First-principles data

When NaNCO (R3m) is calculated with DFT (PBEsol), the computed smallest valence-to-conduction band gap at the same k-point is 4.573 eV.
When B2NAs (P-4m2) is calculated with PET-OMat-S (machine-learned potential), the V/N is 9.7 Å³/atom.
When Sr4Te3S (Pm-3m) is calculated with DFT (PBEsol), the V/N is 34.0 Å³/atom.
We ran revPBE on TiSiC2 (P3m1) (remark: doubtful: it includes the strain energy of another functional's geometry) and found that its E_form is -0.14 eV per atom.
When Ga3BAs4 (P-43m) is calculated with DFT (PBEsol), the ρ is 5.352 g cm⁻³, the mean nearest-neighbour distance is 2.257 Å, the lattice constant a is 5.443 Å, the mean Ga–neighbor distance (4 nearest neighbors) is 2.433 Å and the mean B–neighbor distance (4 nearest neighbors) is 2.151 Å.
We ran DFT (PBEsol) on ilmenite-type MgGeO3 (R-3) (at 8 GPa) and found that its harmonic mean of the directional hole effective masses is 1.959 mₑ, its Voigt–Reuss–Hill shear modulus is 110.4 GPa, its VRH Young's modulus is 282.6 GPa, its stiffness matrix element C11 is 402.8 GPa and its stiffness matrix element C12 is 168.2 GPa.
When LiF (Fm-3m) (+1.5% uniaxial strain along [001], other dimensions held) is calculated with WC, the computed smallest valence-to-conduction band gap at the same k-point is 8.960 eV. Experimentally, unstrained LiF (Fm-3m) has a band gap of 13.6 eV (direct, at zone centre).
We ran LDA (VWN) on Pt2CuIn (P4/mmm) (on the lattice of Pt2CuAl) and found that its DOS within ~0.2 eV of EF is 0.198 states/eV per atom and its ⟨vF⟩ is 7.651 10⁵ m/s.